Calculated properties

crystal, space group, measured, theory, shear modulus [GPa], Young's modulus [GPa]
L10 CoNi, -, "CoNi (fcc, Fm-3m): shear modulus 69.6 GPa, Young's modulus 183.4 GPa (tensile test)", DFT-r2SCAN, 91, 240
CoNbO4, I41md, -, r²SCAN+U, 111, 288
RhPdCuGa, F4̄3m, -, DFT-PBEsol, 77, 205
BiTaO4, C2/c, -, DFT-r2SCAN, 62, 163
2H-LiTaS₂, -, -, DFT-r2SCAN, 61, 150
ErNb₃C₄, P2/c, -, DFT-r2SCAN, 186, 451
Ba₂TbSbO₆, Fm3̄m, -, DFT-r2SCAN, 86, 215
LiMg₄Sn₂, P4/mmm, -, DFT-PBEsol, 7, 19
TlScMo2O8, P-3m1, -, r²SCAN+rVV10, 19.7, 51.4
HoCuAl₂, Cmcm, -, DFT-PBEsol, 59, 146
Fe₄ZnB₄, P4̄m2, -, DFT-r2SCAN, 140.7, 344
ZnMoN₂, P6₃mc, -, DFT-r2SCAN, 112, 293
Rb₃(PF₆)₂I, R3̄c, -, r²SCAN+rVV10, 3.1, 8.7
NaPaXe₂Br₆, Fm3̄m, -, r²SCAN+rVV10, 5.6, 14.8
RbK₂TbCl₆, R3, -, DFT-r2SCAN, 5.9, 15.9
pyrite-type PbO₂, Pa3̄, -, DFT-r2SCAN, 65, 172
Li₂Ge₂O₅, P4/nmm, -, DFT-r2SCAN, 60, 152
PbB₂O₃F₂, P31m, -, DFT-r2SCAN, 58, 139
LiSnCl₃, R3c, -, r²SCAN+rVV10, 7.2, 18.9
Li3Be2I7, C2, -, r²SCAN+rVV10, 7.4, 19.1
TbSc4S5, P63/mmc, -, DFT-r2SCAN, 60, 152
NaGaTe₂, I4/mcm, -, r²SCAN+rVV10, 10.4, 27.7
Ba6CdSn3Nb2O18, I4mm, -, DFT-r2SCAN, 85, 213
BaHI, P4/nmm, -, r²SCAN+rVV10, 17.8, 44.5